DFT results

an N vacancy near the interface of Si3N4 on Si(001), 0.2 Å into the amorphous Si3N4 from interface 2, at a site bonded to 3 Si / HSE (remark: one site in one model; a nearby site is lower; a lower state of another sort isn't counted; this method missed its lab check; includes rebonding) / vertical level above valence band of Si (charge 0 to +1) -0.12 eV / relaxation energy after the vertical transition (charge 0 to +1) 0.76 eV / mass-weighted displacement ΔQ between the charge states (+1/0) 7.1 amu^½ Å
a Si vacancy near the interface of SiO2 on Si(110), 8.6 Å into the Si from interface 1, at a site bonded to 4 Si / HSE (remark: one site in one model; one charge is only metastable; this method missed its lab check) / vertical level above valence band of Si (charge +2 to +1) 0.03 eV / relaxation energy after the vertical transition (charge +2 to +1) 0.17 eV / vertical level above valence band of Si (charge +1 to +2) -0.36 eV / relaxation energy after the vertical transition (charge +1 to +2) 0.22 eV / mass-weighted displacement ΔQ between the charge states (+2/+1) 4.7 amu^½ Å
an O vacancy near the interface of HfO2/SiO2 on Si(110), 0.9 Å into the amorphous HfO2 from interface 2, the first interface of SiO2 with HfO2, at a site bonded to 3 Hf / HSE (remark: one site in one model; a metastable level; this method missed its lab check) / vertical level above valence band of Si (charge +1 to 0) 1.67 eV / relaxation energy after the vertical transition (charge +1 to 0) 1.01 eV / mass-weighted displacement ΔQ between the charge states (+1/0) 5.5 amu^½ Å
interstitial H near the interface of HfO2 on Si(001), 3.7 Å into the Si from interface 1, the upper (001) face of Si against HfO2, bonded to 2 Si at charge +1, bonded to 1 Si at charge -1 / HSE (remark: one site in one model; a metastable level; this method missed its lab check) / vertical level above valence band of Si (charge +1 to 0) 0.97 eV / relaxation energy after the vertical transition (charge +1 to 0) 0.15 eV / vertical level above valence band of Si (charge 0 to +1) 0.67 eV / relaxation energy after the vertical transition (charge 0 to +1) 0.15 eV / mass-weighted displacement ΔQ between the charge states (+1/0) 1.7 amu^½ Å
near-interfacial oxygen vacancy in the Si4O5N2/Si(001) system, z = 0.6 Å into a-Si4O5N2 (z = 0 at interface 1), bonding neighbors: 2 Si / HSE (remark: one site in one model; one charge is only metastable; this method missed its lab check) / vertical level above valence band of Si (charge -2 to -1) 0.95 eV / relaxation energy after the vertical transition (charge -2 to -1) 0.99 eV / mass-weighted displacement ΔQ between the charge states (-1/-2) 2.5 amu^½ Å